Compound  Case  Theory  Polar emission angle of AlH₃ on clearing the surface [degrees]  in-plane translational energy of AlH₃ on leaving the surface [eV]  Rovibrational kinetic energy of AlH₃ as it clears the surface [eV]  Total kinetic energy of the slab atoms at the moment the AlH₃ comes clear [eV]  Displacement of the most displaced slab atom as the departing AlH₃ clears the surface [Å]
initially adsorbate-free Al(111) slab with H added at an areal density of 4.8 nm⁻²  recoil ejection of AlH from the surface, AlH launched outward along the surface normal as a whole with 1.689 eV, one trajectory, 3 Al-Al and 2 Al-H bonds to the substrate, Al 1.49 Å under the highest atom, 0.83 nm² surface cell, 0 K  r2SCAN molecular dynamics  9  0.00  0.04  0.15  0.23